Simulation summary

- AuInO2 (Cmcm): DFT-r2SCAN net moment 0.00 μB per atom
- Pt4HgSn7 (P-43m): DFT-r2SCAN net moment 0.00 μB per atom
- KRh2O4 (Pmmn): DFT-r2SCAN (remark: the magnetic order is undecided) net moment 0.00 μB per atom
- KAc3GeTe3 (P21/m): r2SCAN+rVV10 net moment 0.00 μB per atom
- Li2TeF6 (P-31m): DFT-r2SCAN net moment 0.00 μB per atom
- rock-salt hafnium carbide (Fm-3m): DFT-r2SCAN net moment 0.00 μB per atom
- CsCu5AuP2 (P4/nmm): DFT-r2SCAN net moment 0.00 μB per atom
- ScRe4N3 (P-6m2): DFT-r2SCAN (remark: the magnetic order is undecided) net moment 0.08 μB per atom
- TaMoSn (P4/nmm): DFT-r2SCAN net moment 0.00 μB per atom
- CdBe4Te5 (I-4m2): r2SCAN+rVV10 net moment 0.00 μB per atom
- Zn3Ge7P6 (I-43m): DFT-HSE06 net moment 0.00 μB per atom
- V2W3O14 (Cm): r2SCAN+D4 net moment 0.00 μB per atom
- CuTaO3 (R-3c): DFT-r2SCAN net moment 0.00 μB per atom
- BiCdO2I (Cmcm): DFT-r2SCAN net moment 0.00 μB per atom
- CuPt-type PtAg: DFT-r2SCAN net moment 0.00 μB per atom
- rubidium tin trichloride (P21): r2SCAN+rVV10 net moment 0.00 μB per atom
- Cu5Au4Si (Cmmm): DFT-r2SCAN net moment 0.00 μB per atom
- KB5C (P31): DFT-r2SCAN net moment 0.00 μB per atom
- HfSiAs (P4/nmm): DFT-r2SCAN net moment 0.00 μB per atom
- Fe4SiBi2 (I4/mcm): DFT-r2SCAN net moment 1.42 μB per atom
- BaTi8NbGa26AlO5 (I4mm): DFT-r2SCAN net moment 0.00 μB per atom
- Cd17Te2 (P321): r2SCAN+rVV10 net moment 0.00 μB per atom
- Ac4Ga2PN5 (C2/c): r2SCAN+rVV10 net moment 0.00 μB per atom
- Rb2LuScO4 (Pmma): r2SCAN+rVV10 net moment 0.00 μB per atom
- CaNi3Zn8 (I41/amd): DFT-r2SCAN net moment 0.00 μB per atom
- Na2CaMo6Se8 (P1): DFT-r2SCAN net moment 0.00 μB per atom
- Nb2Mo2Co3NiSi4 (P1): DFT-r2SCAN net moment 0.00 μB per atom
- Ti5S6 (P-3m1): r2SCAN+rVV10 (remark: the magnetic order is undecided) net moment 0.00 μB per atom
- AuTaN2 (P42/mcm): DFT-r2SCAN net moment 0.00 μB per atom
- Sr3La3Zn2RuO12 (Cm): DFT-r2SCAN net moment 0.00 μB per atom
- RhPdAuIn2 (Cmmm): r2SCAN+rVV10 net moment 0.00 μB per atom
- aluminium fluoride (R-3): DFT-r2SCAN net moment 0.00 μB per atom